Computed values

| Formula | Symmetry | System | Method | Result |
|---|---|---|---|---|
| kesterite-type ZnCu$_2$GeS$_4$ | - | Mn$_\text{Zn}$ center, 1-in-5 replacement | LDA | net spin moment of the cell 5 μB; largest spin moment on one atom 3.926 μB |
| cristobalite-type GeO<sub>2</sub> | P4<sub>1</sub>2<sub>1</sub>2 | Sc incorporated on the Ge sublattice, 1 in 8 | PBEsol+SOC | net spin moment of the cell 1 μB; largest spin moment on one atom 0.372 μB; largest orbital moment on one atom, in size 0.003 μB |